Computed values

formula, symmetry, case, theory, remark, formation energy [eV per atom], measured
TiFe2Ga, P4/mmm, -, r2SCAN-L, doubtful: it includes the strain energy of another functional's geometry, -0.2, -
TaFe4Zn, F-43m, -, HSE, doubtful: it includes the strain energy of another functional's geometry, 0.2, -
Nb2WAl, P4/mmm, -, GGA-PBEsol, -, -0.1, -
BiInAsP, R3m, 4 + 4 superlattice, PET-OMAD-S (machine-learned potential), -, 0.1, -
Al3Ga3N3P2As, Pm, 1 + 1 superlattice, WC, doubtful: it includes the strain energy of another functional's geometry, -0.6, -
Au2Ga, Pnma, -, OFR2, doubtful: it includes the strain energy of another functional's geometry, -0.1, -
FrZnAs, P-6m2, -, GGA-PBEsol, -, -0.4, -
HfNbPt2Si2, Pmn21, -, GGA-PBEsol, -, -1.0, -
TaWAs2, Pmc21, 1 + 1 superlattice, HSE, -, -0.4, -
Ca2Ni3CuSiGe, P3m1, 2 + 2 superlattice, GGA-PBEsol, -, -0.5, -
Ta4CoNi, Cmme, 1 + 1 superlattice, LDA, doubtful: it includes the strain energy of another functional's geometry, -0.3, -
Mo2IrCo, P4/mmm, -, r2SCAN+rVV10, doubtful: it includes the strain energy of another functional's geometry, -0.1, -
Ca2Mn2SbAsH2, P4mm, 1 + 1 superlattice, SCAN+rVV10, not the ground state; doubtful: it includes the strain energy of another functional's geometry, -0.6, -
MgCdAt4, I-4, 1 + 1 superlattice, GGA-PBEsol, -, -0.8, -
BeHgGe2As4, I-4, -, r²SCAN, -, -0.1, -
CoNiCu2, Imm2, -, PET-OMat-S (machine-learned potential), -, 0.1, -
Mn2CoIrPt4, P4/mmm, 1 + 1 superlattice, r²SCAN, doubtful: the cell isn't fully relaxed, -0.4, -
Nb3V3Ru2, Amm2, 1 + 1 superlattice, optB88-vdW, doubtful: it includes the strain energy of another functional's geometry, -0.2, -
TiNbMoRu4Ag, P4mm, 2 + 2 superlattice, PET-MAD-S 1.6 (machine-learned potential), -, -0.2, -
NbS2, R3m, -, SG4, doubtful: it includes the strain energy of another functional's geometry, -1.1, NbS2 (phase not stated): formation enthalpy = -356 kJ/mol (298.15 K)
Ag2ScInS4, P2221, 2 + 2 superlattice, r²SCAN, -, -0.9, -
TaTiNbMo3, P2/m, 1 + 1 superlattice, r²SCAN, -, -0.1, -
SrZnIn2Pb, I4mm, -, GAM, doubtful: it includes the strain energy of another functional's geometry, 0.1, -
Co2Al2Ga, P-3m1, -, GGA-PBEsol, -, -0.4, -